{"compound": "A15 Nb3Sn", "method": "r2SCAN", "D_calc [g/cm3]": 8.848, "mean nearest-neighbour (NN) spacing [Å]": 2.730, "a [Å]": 5.304, "average distance from the Sn site to its 12 nearest neighbors [Å]": 2.965, "observed": "density = 8.92 g/cm³, a = 5.29 Å"}